{"compound": "Ni12Co3Fe", "space_group": "No. 38", "method": "HISS", "remark": "doubtful: it includes the strain energy of another functional's geometry", "energy of mixing from CoNi3 and FeNi3 in the I4/mmm structure [meV/atom]": 1.430}